Simulation summary

When the (101̄) face of Ca₃Al₃N₅ (#2) is calculated with DD-RSH-CAM, as a correction to r2SCAN, the IP (DD-RSH-CAM) is 4.07 eV and the depth of the DD-RSH-CAM conduction band minimum below the vacuum level is -0.31 eV.